Calculated properties

Formula & Case & Theory & Remark & Result \\
\hline
Si & Bi substitutional complexed with a Sb substitutional (Bi_Si–Sb_Si), net spin 0 μB at charge +2 and 1 μB at charge +1 & HISS & the pair isn't bound at some charges; such values missed their lab check & Franck–Condon relaxation energy in charge state +2 after a vertical transition from charge state +1 0.04 eV; electron–phonon coupling strength (Huang–Rhys factor) in charge state +2, from the geometry of charge state +1 2.7; effective phonon frequency ħΩ for charge state +2 in the +2/+1 configuration coordinate diagram 15 meV; Franck–Condon relaxation energy in charge state +1 after a vertical transition from charge state +2 0.03 eV; electron–phonon coupling strength (Huang–Rhys factor) in charge state +1, from the geometry of charge state +2 2.4; effective phonon frequency ħΩ for charge state +1 in the +2/+1 configuration coordinate diagram 13 meV \\
amorphous ternary oxide containing indium and gallium in a mole ratio of 1 to 2 & Ga atom (bonded to 4 O; 3.84 Å from the defect) at an O vacancy holding one H (charge +1; as H on metal; the missing O was bonded to 3 Ga; nearest metals Ga at 1.6 Å, Ga at 2.8 Å, Ga at 2.9 Å, In at 3.1 Å and Ga at 3.5 Å) & LAK on r2SCAN geometries & such values missed their lab check; a learned potential made the glass & NQCC C_Q for Ga-71 22.1 MHz \\
Si0.5Ge0.5(100) with every dimer's Si capped by OH and its Ge by H, the OH groups on alternate sides of the row & band of the rock of CH3 bonded to Si (the highest in wavenumber of 3 such; 3 modes per cell) at the reacting site after the step O-H* + SiMe3(NMe2) → O-SiMe3* + HNMe2, 1.2 nm² cell & r2SCAN+rVV10 & not checked against measurements; one random arrangement of the alloy; the product may have lower forms & per-cell infrared absorption intensity for light polarized normal to the surface 51 km/mol \\
amorphous 3:1:1 indium-gallium-zinc oxide & O atom (bonded to 3 In and 1 Zn; 3.37 Å from the defect) at interstitial H (charge +1; as a hydroxyl; nearest metals In at 2.5 Å, Ga at 2.6 Å, In at 2.7 Å, In at 2.7 Å and In at 2.7 Å) & r²SCAN & such values missed their lab check; a learned potential made the glass & ¹⁷O quadrupole coupling constant (C_Q) -1.20 MHz; quadrupole asymmetry parameter η 0.58 \\
gaseous Pd(MeCp)(allyl)⁻ & doublet, rearranged, anion of: (allyl)(methylcyclopentadienyl)palladium & ωB97X-D3(BJ) & - & shortest Pd–C distance 2.104 angstrom \\
SiH(CH3)3* dissociation into SiH(CH3)2* and CH3* on F-precovered Ir(111) (11.6 F/nm²) & 1.03 nm² cell & optB88-vdW//rev-vdW-DF2 & the same calculation in rev-vdW-DF2 missed its lab check on clean surfaces' barriers; only an estimate, as no saddle converged; the clean surface's value is doubtful; it binds differently on the clean surface & transition-state destabilization relative to the clean surface, both energies referenced to the gas (positive = less stable) -2.12 eV \\
lone Mg adatom at a B-type step edge on the Mg(0001) surface & - & transition-state theory on RPBE with r2SCAN+rVV10's prefactor & the same calculation in r2SCAN+rVV10 missed its lab check on barriers & per-path rate constant for hopping along the foot of the step at 25 °C 8.3e+09 s⁻¹; per-path rate constant for hopping along the foot of the step at 100 °C 2.6e+10 s⁻¹; per-path rate constant for hopping along the foot of the step at 250 °C 9.7e+10 s⁻¹ \\
pre-reaction complex of the gas-phase oxidative addition IrCl3 + CH3OH → IrH(CH3O)Cl3 & triplet & ωB97X-D3(BJ) & - & S − S(separated reactants) at 298 K and 1 bar -157.0 J/(mol K); sum of Hirshfeld charges on the atoms of the first reactant -0.28 e; excess of spin-up over spin-down electrons on the first reactant's atoms 1.95 \\